Computed values

perturbation theory (r2SCAN) gives ordered Sc2Se0.5S2.5 (C2/m, No. 12) an electronic dielectric constant supplied to AMSET of 7.3.

perturbation theory (r2SCAN) gives HgCu2SiS4 (Pmn21, No. 31) an electronic dielectric constant supplied to AMSET of 8.0.